DFT results

Crystal, Space group, Case, Method, Remark, Result
cleavage of the WCl4(OH)–Cl bond in gas-phase WCl5(OH), -, -, r2SCAN-D4//ωB97X-D3(BJ), not checked against measurements, energy required to break the bond at T = 0 K 2.44 eV
Mo((CH3)3CN)2(CH3NCH2)(N(CH3)2) adsorbed on Mo(111), -, -, rev-vdW-DF2, -, nearest-neighbor distance from adsorbate Mo to surface Mo 2.75 Å; minimum bond length from adsorbed-species carbon to surface molybdenum 2.25 Å; minimum bond length from adsorbed-species nitrogen to surface molybdenum 2.09 Å; minimum bond length from adsorbed-species hydrogen to surface molybdenum 2.10 Å; max. Mo-N bond length (adsorbate) 2.33 Å; max. C-N bond length (adsorbate) 1.51 Å
Lu2ReC2, Pnma, "r2SCAN structure, axes b < a < c", HSE06, -, ⟨v_F⟩ 5.14 ×10⁵ m/s
aluminum nitride, -, "substitutional Sr on the Al site (SrAl), q = -1, defect density 1×10²⁰ cm⁻³, without phonon-carrier scattering", PBEsol (partly with r2SCAN force constants) + T-matrix and Boltzmann transport, the same calculation in r2SCAN missed its lab check on dopants that give free carriers, mean phonon-defect scattering rate τ⁻¹ at 2 THz from the mass perturbation V_M alone 0.86 ns⁻¹; mean phonon-defect scattering rate τ⁻¹ at 3 THz from the mass perturbation V_M alone 6.6 ns⁻¹; mean phonon-defect scattering rate τ⁻¹ at 4 THz from the mass perturbation V_M alone 43 ns⁻¹; mean phonon-defect scattering rate τ⁻¹ at 6 THz from the mass perturbation V_M alone 150 ns⁻¹; mean phonon-defect scattering rate τ⁻¹ at 8 THz from the mass perturbation V_M alone 63 ns⁻¹; mean phonon-defect scattering rate τ⁻¹ at 12 THz from the mass perturbation V_M alone 57 ns⁻¹
the gas-phase dissociation GeClI3⁺ → GeClI2⁺ + I, -, -, ωB97M-V//ωB97X-D3(BJ), not checked against measurements, dissociation energy at 0 K 0.79 eV
amorphous Ga2O3, -, "H atom (neighbours Ga at 1.71 Å (which has 4 O), Ga at 1.92 Å (3 O), Ga at 2.02 Å (5 O); nearest O at 2.31 and 2.40 Å) at an O vacancy holding one H (charge 0; as H on metal; the missing O was bonded to 4 Ga; nearest metals Ga at 1.6 Å, Ga at 2.0 Å, Ga at 2.2 Å, Ga at 2.2 Å and Ga at 3.3 Å)", LAK on r2SCAN geometries, a learned potential made the glass; it may ionize in a larger cell; this form is never the stable one in HSE06, s contribution to the local spin moment in the PAW sphere 0.018 electrons
SnCl4 on amorphous HfO2 with 6.7 OH/nm², -, "molecular adsorption, coverage 0.84 nm⁻²", r2SCAN+rVV10, "one small patch, and a learned potential made the glass", slab deformation energy 1.56 eV; ΔE_def of the adsorbate 1.57 eV; interaction energy between the deformed adsorbate and the deformed surface -5.37 eV; E_c^nl contribution to E_ads -0.52 eV; ΔZPE_ads 0.03 eV; maximum harmonic frequency of the adsorbate 351 1/cm
isolated neutral I–Ba atom pair, -, "lowest state found, referenced to the free atoms", scalar-relativistic LDA, not checked against measurements, pair potential V(r) at r = 1.4 Å 82.57 eV; pair potential V(r) at r = 1.5 Å 59.01 eV; pair potential V(r) at r = 1.6 Å 42.56 eV; pair potential V(r) at r = 1.8 Å 20.43 eV; pair potential V(r) at r = 2 Å 8.285 eV; pair potential V(r) at r = 2.2 Å 1.855 eV
antipolar orthorhombic (Pbca) Hf0.5Zr0.5O2 with Te on 3.12% of the cation sites, -, "stress-free, one quasi-random Zr16Hf15TeO64 cell", r2SCAN+rVV10, -, volume per cation 33.45 Å³
"amorphous multicomponent oxide with In, Ga and Zn cations in a mole ratio of 1:3:2", -, "Zn atom (neighbours O at 1.90, 1.92, 1.93 and 2.14 Å; nearest metal Zn at 2.84 Å; 2.73 Å from the defect) at interstitial H (charge +1; as a hydroxyl; nearest metals Ga at 2.5 Å, Zn at 2.7 Å, In at 2.8 Å, Ga at 3.4 Å and Ga at 3.4 Å)", HSE06 on r2SCAN geometries, such values missed their lab check; a learned potential made the glass, ⁶⁷Zn NMR quadrupolar coupling parameter C_Q 30.3 MHz; EFG tensor asymmetry 0.62
non-defect O atom near the interface of a-InGa3Zn2O8 with an a-Al2O3 overlayer, -, "1.1 Å into the amorphous InGa3Zn2O8 from interface 1, total charge +1, reaction: O-H → H on another O, sought towards the channel's middle", HISS, one path at one site in one model; not checked against measurements, forward barrier height 0.12 eV; energy of the transition state relative to the final state 0.06 eV; reaction energy 0.06 eV
ZrO2:Dy (18.8 cat%) in the monoclinic P21/c phase with compensating V_O on 4.69% of sites, -, "0 GPa, Zr26Dy6O61 quasirandom supercell, single configuration", r2SCAN, not checked against measurements, mean high-frequency relative permittivity 4.62
amorphous Al2O3 slab terminated by 7.2 F per nm², -, "reaction MoOCl4 → MoOCl3* + Cl*, 1.11 nm² periodic slab model", optB88-vdW//r2SCAN+rVV10, r2SCAN+rVV10 missed its lab check on barriers; one patch of a glass that a learned potential made; the slab has a lower form, apparent activation energy relative to the separated reactants -0.69 eV
gas-phase reaction NiMe2(tmeda) → NiMe(tmeda) + Me, -, tmeda: tetramethylethylenediamine, r2SCAN-D4//PBE0-D3(BJ), -, ΔH_diss(298 K) of the bond 210.9 kJ mol⁻¹
H3O⁺-mediated Si–N hydrolysis in the SiN_x cluster model Si(OH)3-N(SiH3)2 in aqueous acid, -, "associative attack at 1 molar etchant, with 3 more water molecules included explicitly", ωB97M-V/SMD//B3LYP-D4, this method missed its lab check; the change with temperature is unreliable; ωB97M-V's Si-N barriers are far below those from measured etch rates, ΔG‡ at 80 °C (maximum rise in G from the reactants or any prior minimum) 79.0 kJ mol⁻¹; log10 of the Eyring rate constant per bond (s⁻¹) at 80 °C and 1 M etchant 1.2; ΔG‡ at 160 °C (maximum rise in G from the reactants or any prior minimum) 95.7 kJ mol⁻¹; log10 of the Eyring rate constant per bond (s⁻¹) at 160 °C and 1 M etchant 1.4
bare Ru(0001) substrate, -, "ordered monolayer of the alcohol C8H18O (R-OH → RO* + ½ H2, R = octyl), molecular coverage 5.29 nm⁻², 1 per periodic cell", BEEF-vdW on rev-vdW-DF2 geometries, this kind of calculation missed its lab check; such changes were mostly too negative, change in work function after coating (Δφ) -2.02 eV
fluorinated anatase TiO2(101) surface bearing 10.3 F per nm², -, "reaction Ti(hfac)2* + F* + Hhfac(g) → Ti(hfac)3* + HF(g) at a top Ti atom (originally bonded to 4 O and 2 F), in-plane supercell area: 1.16 nm2", r2SCAN+rVV10, not checked against measurements; a state may be metastable; crowded by its periodic images; the last uptake includes an O atom's return to its site, energy of reaction for ligand uptake 0.32 eV
bare Co(0001), -, "O atom (in MoO2; bonded to Mo) of the adsorbed product of the step MoO2Cl* → MoO2* + Cl* (earlier: MoO2Cl2 dissociates at its bond to Cl), coverage 1.19 per nm²", RPBE ΔSCF on r2SCAN+rVV10 geometries, not checked against measurements; the product may have lower forms, O 1s XPS chemical shift referenced to O bonded to Mo in the free MoO2Cl2 molecule after addition of the adsorbate-free surface's work function -4.04 eV
amorphous InGaZnO4, -, "one He atom, at one cell's bottleneck, in a ring of 1 Ga, 2 In, 1 Zn and 4 O atoms, centred 1.52 Å from the nearest atom of the undisturbed glass, closest contact He to O 2.07 Å", PBE0-D3(BJ) on r2SCAN+rVV10 geometries, not checked against measurements; a learned potential made the glass, "energy barrier for permeation from the gas phase to the highest saddle point on the most favourable path through the glass 1.52 eV; percolation barrier for diffusion through the glass, measured from the deepest site 1.17 eV"
isolated Ni atom on a suspended pristine 1H-MoSe2 monolayer, -, -, rev-vdW-DF2 on r2SCAN+rVV10 geometries, not checked against measurements, "ΔE‡ for passage through the sheet, relative to the landing site 1.44 eV"
Si-substituted ZrO2 with the tetragonal P42/nmc structure and an Si cation fraction of 6.25%, -, "in-plane cell vectors of the polar phase's (001) plane scaled by 0% biaxial strain, own orientation of lowest energy, one special quasi-random Zr30Si2O64 cell", r2SCAN, "not checked against measurements; the tetragonal cell is distorted, and is tetragonal only on average", shortest cell edge in the pseudocubic setting 5.060 Å; intermediate pseudocubic lattice parameter 5.068 Å; length of the longest pseudocubic cell edge 5.328 Å
gaseous NiMe2(tmeda), -, tmeda: tetramethylethylenediamine, r2SCAN-D4//PBE0-D3(BJ), -, relative energy of the triplet state (singlet = 0) 65.7 kJ mol⁻¹
otherwise H-covered Si(001)-2×1 with rebonded SB steps, -, "reaction SiH3CH3(g) → SiH2CH3* + H* (dissociative adsorption) at two neighbouring rebonded atoms at a step's foot (bare Ge and bare Ge), 4.73 nm² cell", transition-state theory on HSE06-D3(BJ)//r2SCAN+rVV10, r2SCAN+rVV10 missed its lab check on barriers, log10 of the rate constant in s⁻¹ from the adsorbed state at 800 °C 11.2; log10 of the rate constant in s⁻¹ from the adsorbed state at 1000 °C 11.4
Ti2Rh, "I4/mmm, #139", -, r2SCAN with spin–orbit coupling, not checked against measurements, "total Fermi surface area, summed over both spins 20.4 Å⁻²; ⟨v_F⟩ 4.88 ×10⁵ m/s; electronic density of states at the Fermi energy, N(E_F) 0.396 states/(eV atom)"